{"compound": "oxygen vacancy, low-density amorphous InGaZnO4, 5.53 g/cc", "system": "168-atom supercell, sample 7, E_F at the CBM, referenced to ½O2", "method": "DD-PBE0", "remark": "a learned potential made the glass; not checked against measurements; corrected for the glass's own relaxation", "E_form (q = 0, most stable site) [eV]": 2.51}
{"compound": "clean Ir(111) surface", "system": "surface Ir atom (bonded to 9 Ir, and to Cl of the adsorbate; level with the adsorbate-free surface's top heavy atom; one of 4 alike) beside reacted Si2Cl6 (split into Cl2Si (on Ir), Cl3Si (on Ir) and Cl (on Ir)), 0.98 nm⁻² coverage", "method": "RPBE ΔSCF on r²SCAN+rVV10 geometries", "remark": "its lab check passed, but had no case like this; other products may be lower", "E_B(Ir 4f7/2) (E_F = 0, calibrated to one experimental line) [eV]": 60.50, "iridium 4f7/2 core-electron binding energy shift (ΔCEBE) from the same level in the substrate [eV]": -0.31}
{"compound": "methylated a-SiO2 (SiOCH model) with 2.8 Si-CH3 and 1.4 OH per nm²", "system": "dichlorobis(cyclopentadienyl)hafnium adsorbed, supercell area of 1.45 nm²", "method": "r²SCAN+rVV10", "remark": "not checked against measurements; one patch of a glass that a learned potential made; the slab may have a lower form", "molecular adsorption energy (negative if bound) [eV]": -0.89}
{"compound": "HfF4(100)", "system": "reaction HfI3* + F* + SiI4(g) → HfI4* + SiFI3(g) at a top Hf atom (originally bonded to 6 F), 1.52 nm² cell", "method": "ωB97M-V//r²SCAN+rVV10", "remark": "not checked against measurements", "energy change on ligand uptake [eV]": 0.73}
{"compound": "bare β-Si3N4(0001) surface", "system": "reaction AlMe2(OiPr) → AlMe(OiPr)* + Me* (dissociative adsorption), surface supercell of 1.50 nm²", "method": "r²SCAN+rVV10", "remark": "not checked against measurements", "E_ads of the unreacted molecule (negative = bound) [eV]": -5.40, "reaction energy relative to the separated reactants [eV]": -6.63, "E(product, best site found) − E(separated reactants) [eV]": -6.75}
{"compound": "clean W(110) surface", "system": "reaction MoO2(acac)2 → C10H13MoO6* + H* (by C-H scission; MoO2(acac)2 = bis(acetylacetonato)dioxomolybdenum), supercell area of 1.48 nm²", "method": "r²SCAN+rVV10", "remark": "this method missed its lab check on barriers; other bonds change too; the adsorbed molecule has a nearly broken bond", "activation energy E_a referenced to the adsorbed state [eV]": 0.00}
{"compound": "the aqueous equilibrium [Cr(H2O)6]³⁺ + H2PO4⁻ ⇌ [Cr(H2PO4)(H2O)5]²⁺ + H2O", "system": "ligand, in any protonation state: phosphate", "method": "LC-ωPBE-D3(BJ)/SMD//B3LYP-D4 with no outer waters", "remark": "the same calculation in ωB97M-V/SMD missed its lab check; the method's mean absolute error on like measurements is 8.8 log units", "log10 of the association constant at 25 °C": 11.4}
{"compound": "thermal atomic layer deposition of ruthenium on Ru(0001) from (2,4-dimethylpentadienyl)(ethylcyclopentadienyl)ruthenium and then HCHO", "system": "doses: 10 Pa for 2 s then 100 Pa for 10 s, with 5 s purges, dmpd: 2,4-dimethylpentadienyl", "method": "a mean-field microkinetic model on optB88-vdW//rev-vdW-DF2 (worse than guessing on published processes)", "remark": "this model missed its lab check; the model has no sink for the precursor's carbon, so any that stays limits growth; no growth of Ru, with solid C favoured; that may be false, as this functional puts deposition too far uphill", "net Ru atom uptake per ALD cycle at 100 °C [atoms/nm²]": 0.00, "net Ru atom uptake per ALD cycle at 200 °C [atoms/nm²]": 0.00, "net Ru atom uptake per ALD cycle at 300 °C [atoms/nm²]": 0.00, "net Ru atom uptake per ALD cycle at 400 °C [atoms/nm²]": 0.011}
{"compound": "clean Cu(111) surface", "system": "reaction triazole → C2H2N3* + H* (by N-H scission; triazole = 1,2,4-triazole), at a gas pressure of 10 Pa, in a 0.88 nm² simulation cell", "method": "transition-state theory on optB88-vdW//r²SCAN+rVV10", "remark": "r2SCAN+rVV10 missed its lab check on sticking probabilities", "Arrhenius activation energy of the reaction from the adsorbed state at 250 °C [eV]": 0.89, "log10 of the surface reaction rate constant relative to the adsorbed state, k in s⁻¹, T = 250 °C": 4.5, "log10 of the back-reaction rate constant in s⁻¹ at 250 °C": 3.3, "log10 of the reaction probability per surface collision at 250 °C": -5.3}
{"compound": "amorphous HfO2 with 6.7×10¹⁴ OH/cm²", "system": "reaction [C5H7O2]* + Ru(EtCp)2 → EtCp* + [C5H7O2]Ru(EtCp)* (Ru(EtCp)2 = bis(ethylcyclopentadienyl)ruthenium) at a full inhibitor layer of acetylacetone (enol) (bound by Hacac + OH* → C5H7O2* + H2O; 3.3 per nm²), less one molecule per cell,, supercell area of 1.19 nm²", "method": "r²SCAN+rVV10", "remark": "not checked against measurements; crowded by its periodic images; from a constrained structure, not a true saddle; one patch of a glass that a learned potential made", "activation energy E_a referenced to the adsorbed state [eV]": 5.02}
{"compound": "amorphous In-Zn oxide (In:Zn = 2:1)", "system": "In atom (bonded to 6 O; 3.69 Å from the defect) at an O vacancy holding one H (charge -1; as H on metal; the missing O was bonded to 3 In; nearest metals In at 1.5 Å, In at 2.1 Å, In at 2.4 Å, Zn at 2.4 Å and In at 3.6 Å)", "method": "HSE06 on r²SCAN geometries", "remark": "such values missed their lab check, which had only other elements; a learned potential made the glass; it may ionize in a larger cell; metals trap two of the electrons, and in HSE06 such forms are almost never as stable as charge +1; includes a lasting rearrangement of the glass", "¹¹⁵In quadrupole coupling C_Q (eQV_zz/h) [MHz]": 206}
{"compound": "surface reaction CoCl(ads) + H(ads) → Co(ads) + HCl(ads) on Co(0001)", "method": "harmonic transition-state theory on RPBE//rev-vdW-DF2", "remark": "probably too high; no saddle, and the path may rise further", "log₁₀(k_1/s⁻¹), forward step, per site with θ = 1 for each adsorbed reactant, T = 200 °C": -4.7, "log₁₀(k_1/s⁻¹), forward step, per site with θ = 1 for each adsorbed reactant, T = 300 °C": -1.2, "log₁₀(k_1/s⁻¹), forward step, per site with θ = 1 for each adsorbed reactant, T = 400 °C": 1.3, "lg(k_rev/s⁻¹) at 300 °C, site-normalised, unit coverages": 13.1}
{"compound": "180° domain wall on the (010) plane of Pca2_1 ZrO2", "system": "same tetragonal pattern in both domains, half-unit-cell polar-layer offset, +1.5% strain along a and 0% along b, both perpendicular to the polarization", "method": "r²SCAN+rVV10", "remark": "not checked against measurements", "domain wall formation energy per unit area [mJ/m²]": 269.7, "areal energy barrier for the whole domain wall to move by one step, oxygen not leaving its cation tetrahedron [mJ/m²]": 58.3, "critical field for rigid domain-wall motion at 0 K with oxygen remaining in its cation tetrahedron [MV/cm]": 2.7, "change in polarization across the wall, with oxygen staying in its cation tetrahedron [μC/cm²]": 101.4, "dilatation normal to the domain wall [pm]": 9}
{"compound": "CuAu-type MgIn", "system": "r2SCAN-relaxed structure", "method": "DFT-PBEsol", "a-axis ρ₀λ figure of merit in the constant-mean-free-path approximation [×10⁻¹⁶ Ω m²]": 7.46, "ρλ along the c axis at constant λ [×10⁻¹⁶ Ω m²]": 8.53, "ratio λ/⟨σ⟩ of mean free path to direction-averaged conductivity (constant λ) [×10⁻¹⁶ Ω m²]": 7.78}
{"compound": "diamond cubic Si", "system": "zinc–hydrogen defect pair (Zn_Si–H_i), charge -1, Cs symmetry, local vibrational mode: the 2nd highest of 2", "method": "DFT-r2SCAN", "remark": "less sure, as it changed much in a smaller cell", "mode kinetic energy fraction on the defect H": 0.83, "mode KE fraction on one Si (1.50 Å from defect H)": 0.12, "mode KE fraction on one Zn (1.72 Å from defect H)": 0.02, "tilt of the defect H atom's oscillation direction away from ⟨100⟩ [deg]": 27}
{"compound": "unsupported (001) nanosheet of 6 cation layers taken from the θ polymorph of Al2O3 (C2/m)", "system": "indexed on a 11.8 × 2.9 × 5.6 Å cell, 2×1 cell, with 2 × (O replaced by NH) on each face per 34 Å² cell", "method": "r²SCAN+rVV10", "remark": "not checked against measurements", "surface energy per unit area (mean of both faces, relative to the crystal and free NH3 and H2O at 0 K) [J/m²]": 2.9, "energy relative to the bulk α (corundum, R-3c) phase and free NH3 and H2O at 0 K [meV per cation]": 597.7, "energy of the crystal that it was cut from relative to the bulk α (corundum, R-3c) phase [meV per cation]": 76.9, "ΔE per O → NH substitution vs. the bare slab (NH3 in, H2O out, negative if favorable) [eV]": 0.215}
{"compound": "elementary step SiCH3* → CH3* + Si* on C-covered Mo(110) with 12.5 preadsorbed C atoms per nm²", "system": "in-plane cell area 1.12 nm²", "method": "harmonic transition-state theory on r²SCAN+rVV10//rev-vdW-DF2", "remark": "the same calculation in rev-vdW-DF2 missed its lab check on clean surfaces' barriers; the surface itself rearranges; the layer rearranges into a lower form than its reference; the layer has a lower arrangement that the search missed; the barrier may be too high, as the path starts above the reactants' lowest state; counts from the reactant's rearranged layer; the top may be too high, as its layer is in a higher form than the reactant's; may include a further rebuilding of the surface; the barrier may be too low, as DFT didn't follow the whole path", "log10(k_f/s⁻¹) at 200 °C": -6.8, "log10(k_f/s⁻¹) at 300 °C": -3.5, "log10(k_f/s⁻¹) at 400 °C": -1.1}
{"compound": "gas-phase dissociative electron attachment e⁻ + HfCpH → HfH + Cp⁻", "method": "ωB97M-V//ωB97X-D3(BJ)", "remark": "not checked against measurements; a ground state's spin is unsure; spin-contaminated; a structure keeps a stray imaginary mode", "thermochemical threshold at 0 K [eV]": 2.76}
{"compound": "monoclinic (P21/c) Hf0.5Zr0.5O2 with Er on 6.25% of the cation sites and compensating vacancies on 1.56% of the O sites", "system": "stress-free, one quasi-random Hf15Zr15Er2O63 cell", "method": "DFT-r2SCAN", "remark": "not checked against measurements", "ε_∞ (mean)": 4.62}
{"compound": "the gas-phase ion-pair formation e⁻ + BH → B⁺ + H⁻ + e⁻", "method": "ωB97M-V//ωB97X-D3(BJ)", "remark": "not checked against measurements", "thermochemical threshold at 0 K [eV]": 11.03}
{"compound": "ordered Hf0.5Zr0.5O2", "space_group": "P2_1", "system": "carbon-for-hafnium substitution (CHf), ordered alloy", "method": "DD-RSH-CAM", "remark": "a charge may not be stable", "transition level ε(1+/0) measured from the VBM [eV]": 1.70, "transition level ε(1+/0) measured down from the CBM [eV]": 5.04, "transition level ε(2-/3-) measured from the VBM [eV]": 5.64, "transition level ε(2-/3-) measured down from the CBM [eV]": 1.10, "transition level ε(3-/4-) measured from the VBM [eV]": 5.64, "transition level ε(3-/4-) measured down from the CBM [eV]": 1.10}
{"compound": "AlSb", "space_group": "F-43m", "system": "N on Sb's site at the intrinsic stacking fault on (111), charge 0, relative to its site in the bulk", "method": "HSE06 on r²SCAN geometries (VASP)", "remark": "not checked against measurements", "relative defect energy ΔE at a hexagonal (h) site 0.5 Å from the fault mid-plane towards the anion-polar face [eV]": -0.007, "relative energy of the site with local hexagonal stacking 3.1 Å from the fault midplane on the cation-face side [eV]": -0.002, "E_site (cubic stacking, 4.0 Å from the fault midplane toward the anion face) [eV]": 0.006}
{"compound": "In-Ga-Zn oxide (amorphous, 3:1:2 metal atomic ratio)", "system": "Zn atom (bonded to 4 O; 3.60 Å from the defect) at an O vacancy (charge 0; the missing O was bonded to 1 In, 1 Ga and 2 Zn; nearest metals Ga at 1.7 Å, Zn at 1.8 Å, Zn at 1.9 Å, In at 2.6 Å and Ga at 3.3 Å)", "method": "HSE06 on r²SCAN geometries", "remark": "such values missed their lab check; a learned potential made the glass", "⁶⁷Zn quadrupole coupling constant (C_Q) [MHz]": -19.4}
{"compound": "wurtzite ZnO", "space_group": "P6_3mc", "system": "vacancy–vacancy defect pair (VO–VZn), charge +1, spin 1/2, about C1 symmetry, nucleus: O with 3 Zn at 1.89 to 1.90 Å, 3.5 Å from the atom with the most spin", "method": "DFT-HSE06", "integrated p spin density inside the atomic PAW sphere [electrons]": 0.018}